DFT results

At the harmonic transition-state theory on RPBE//rev-vdW-DF2 level, the reaction Mo(N(CH3)2)4* → Mo(CH3NCH2)(N(CH3)2)3* + H* on Mo(110) precovered with 4.6 NH per nm² (1.75 nm² cell) (remark: may be too fast, as any rise to the separated fragments isn't counted; the reactant is unbound in this method, so this means little) shows a log10 of the forward rate coefficient in s⁻¹ at 200 °C of 9.6, a log10 of the forward rate coefficient in s⁻¹ at 300 °C of 10.2 and a log10 of the forward rate coefficient in s⁻¹ at 400 °C of 10.6.

According to harmonic transition-state theory on RPBE//rev-vdW-DF2, cyclo[C(CHC)CCHCHCH](ads) + O(ads) → cyclo[C(CHC)CCCHCH](ads) + OH(ads) on Ru(0001) has a common logarithm of the rate constant of the forward reaction in s⁻¹ per site, at 200 °C and unit coverages of -3.9, a common logarithm of the rate constant of the forward reaction in s⁻¹ per site, at 300 °C and unit coverages of -1.0, a common logarithm of the rate constant of the forward reaction in s⁻¹ per site, at 400 °C and unit coverages of 1.1 and a 300 °C reverse rate constant per site at unit coverages, log10(k/s⁻¹) of 5.4.